With rev-vdW-DF2//r²SCAN+rVV10, we obtain for the reaction Sb(CH3)3(g) → Sb(CH3)2* + CH3* (dissociative adsorption) at two bonded surface atoms (bare Si and bare Si) on H-covered Si(110) surface, apart from the reacting sites (periodic surface cell, 1.25 nm²) (remark: not checked against measurements) an adsorption energy before reaction (negative if bound) of -1.15 eV and an energy of the product relative to the separated reactants of -2.44 eV.